Calculated properties

Formula & Symmetry & Functional & Result \\
\hline
Al₂IrSr & R-3m & r2SCAN & mean Bader charge (Sr) 1.39 e; mean Bader charge (Ir) -4.45 e; mean Bader charge (Al) 1.53 e \\
Y5AsS4 & Immm & r2SCAN & mean Bader charge (Y) 1.75 e; mean Bader charge (As) -1.97 e; mean Bader charge (S) -1.70 e \\
Os₄Lu₃Si₁₃ & Pm-3n & r2SCAN & mean Bader charge (Lu) 1.75 e; mean Bader charge (Os) -1.94 e; mean Bader charge (Si) 0.19 e \\
PaKRb₂Cl₈ & P2/m & r²SCAN+rVV10 & mean Bader charge (Rb) 0.87 e; mean Bader charge (K) 0.89 e; mean Bader charge (Pa) 2.67 e; mean Bader charge (Cl) -0.66 e \\
ZrNbTe4 & P2/m & r²SCAN+rVV10 & mean Bader charge (Zr) 1.67 e; mean Bader charge (Nb) 1.28 e; mean Bader charge (Te) -0.74 e \\
Sc₄Si₃ & I-43d & r2SCAN & mean Bader charge (Sc) 1.51 e; mean Bader charge (Si) -2.01 e \\
Sr4Ce3NpN8 & R-3m & r2SCAN & mean Bader charge (Sr) 1.43 e; mean Bader charge (Ce) 1.98 e; mean Bader charge (Np) 2.11 e; mean Bader charge (N) -1.72 e \\
Np₂URb₃Se₆ & C2/m & r²SCAN+rVV10 & mean Bader charge (Rb) 0.79 e; mean Bader charge (U) 1.86 e; mean Bader charge (Np) 1.78 e; mean Bader charge (Se) -1.30 e \\
NaPbCrCl6 & P-31c & r²SCAN+U+rVV10 & mean Bader charge (Na) 0.90 e; mean Bader charge (Pb) 1.35 e; mean Bader charge (Cr) 1.68 e; mean Bader charge (Cl) -0.65 e \\
TiHf₄Sc₃N₈ & R-3m & r2SCAN & mean Bader charge (Sc) 1.78 e; mean Bader charge (Hf) 2.15 e; mean Bader charge (Ti) 1.75 e; mean Bader charge (N) -1.96 e \\
MgMoO₄·H₂O & P-1 & r2SCAN & mean Bader charge (Mg) 1.78 e; mean Bader charge (Mo) 2.75 e; mean Bader charge (O) -1.16 e; mean Bader charge (H) 0.63 e \\
TaSnCsS₅ & P-1 & r²SCAN+rVV10 & mean Bader charge (Cs) 0.84 e; mean Bader charge (Sn) 1.58 e; mean Bader charge (Ta) 2.21 e; mean Bader charge (S) -0.93 e \\
Au₂Mg₂LaGe₂ & R-3m & r2SCAN & mean Bader charge (La) 1.53 e; mean Bader charge (Mg) 1.58 e; mean Bader charge (Au) -1.55 e; mean Bader charge (Ge) -0.79 e \\
InAu₃Ag₂ & Pmmn & r2SCAN & mean Bader charge (Ag) 0.06 e; mean Bader charge (Au) -0.28 e; mean Bader charge (In) 0.72 e \\
Rh₆Fe₂B & Fm-3m & r2SCAN & mean Bader charge (Fe) 0.83 e; mean Bader charge (Rh) -0.33 e; mean Bader charge (B) 0.30 e \\
PuPdCsCl₆ & P312 & r²SCAN+U & mean Bader charge (Cs) 0.91 e; mean Bader charge (Pd) 0.88 e; mean Bader charge (Pu) 2.08 e; mean Bader charge (Cl) -0.64 e \\
In₃Sr & Cmcm & r2SCAN & mean Bader charge (Sr) 1.33 e; mean Bader charge (In) -0.44 e \\
La3ScSe6 & Cmc21 & r²SCAN+rVV10 & mean Bader charge (La) 1.87 e; mean Bader charge (Sc) 1.76 e; mean Bader charge (Se) -1.23 e \\
FeZn & Pmma & r2SCAN & mean Bader charge (Fe) 0.08 e; mean Bader charge (Zn) -0.08 e \\
Al₂Ni₅Si & Pbam & r2SCAN & mean Bader charge (Ni) -0.88 e; mean Bader charge (Al) 2.02 e; mean Bader charge (Si) 0.34 e \\
C16H14F3N5O & P21 & r²SCAN+rVV10 & mean Bader charge (C) 0.44 e; mean Bader charge (H) 0.12 e; mean Bader charge (O) -1.18 e; mean Bader charge (N) -1.10 e; mean Bader charge (F) -0.69 e \\
InLi₃N₂ & Ia-3 & r2SCAN & mean Bader charge (Li) 0.86 e; mean Bader charge (In) 1.34 e; mean Bader charge (N) -1.96 e \\
Al₂AgY₃ & P4/mmm & r2SCAN & mean Bader charge (Y) 1.43 e; mean Bader charge (Ag) -1.41 e; mean Bader charge (Al) -1.44 e \\
V₁₀Ge₆B & P-31m & r2SCAN & mean Bader charge (V) 0.90 e; mean Bader charge (Ge) -1.25 e; mean Bader charge (B) -1.50 e \\
SrBa₂F₈ & C2/m & r2SCAN & mean Bader charge (Ba) 1.73 e; mean Bader charge (Sr) 1.75 e; mean Bader charge (F) -0.65 e \\
La7Pt2Te2 & Imm2 & r2SCAN & mean Bader charge (La) 1.07 e; mean Bader charge (Pt) -2.28 e; mean Bader charge (Te) -1.46 e \\
RhBr3 & C2/m & r²SCAN+rVV10 & mean Bader charge (Rh) 0.71 e; mean Bader charge (Br) -0.24 e \\
Y4Ru3Ag & P4/mmm & r2SCAN & mean Bader charge (Y) 1.51 e; mean Bader charge (Ru) -1.65 e; mean Bader charge (Ag) -1.11 e \\
UHSBr & R3m & r²SCAN+rVV10 & mean Bader charge (U) 2.07 e; mean Bader charge (H) -0.53 e; mean Bader charge (S) -0.98 e; mean Bader charge (Br) -0.56 e \\
TeS₂O₈ & C2/m & r²SCAN+rVV10 & mean Bader charge (Te) 2.48 e; mean Bader charge (S) 4.00 e; mean Bader charge (O) -1.31 e \\
C12H6N4O2S2 & P21/c & r²SCAN+rVV10 & mean Bader charge (C) 0.32 e; mean Bader charge (H) 0.11 e; mean Bader charge (O) -1.13 e; mean Bader charge (N) -0.74 e; mean Bader charge (S) 0.33 e \\
CuNi₂Hf & Pmmn & r2SCAN & mean Bader charge (Hf) 1.61 e; mean Bader charge (Ni) -0.61 e; mean Bader charge (Cu) -0.40 e \\